Calculated properties

Compound; Space group; Theory; Phonon free energy Fph(50 K) [meV atom⁻¹]; Phonon free energy Fph(100 K) [meV atom⁻¹]; Phonon free energy Fph(200 K) [meV atom⁻¹]; Phonon free energy Fph(298 K) [meV atom⁻¹]; Phonon free energy Fph(600 K) [meV atom⁻¹]; Phonon free energy Fph(1000 K) [meV atom⁻¹]
Ho2CuGe4O12; P-1; DFT-r2SCAN; 72; 70; 60; 43; -44; -214
SrW2O6; C2/m; r²SCAN+U; 66; 64; 52; 34; -60; -238